r2SCAN+rVV10 predicts that bilayer MoSSe with the S–S interface (Se–Mo–S/S–Mo–Se) and AbA BcB stacking (under a normal load of 8 GPa, stacking sequence read from the bottom, uppercase = anion) (remark: not checked against measurements) has a sheet density of electrons donated by the lower layer to the upper layer of 6.22 ×10¹² cm⁻².